crystal & symmetry & functional & bulk modulus [GPa] \\
\hline
AsTaBr$_8$ & P2/m & PET-OMat-S+D3(BJ) (machine-learned potential) & 15 \\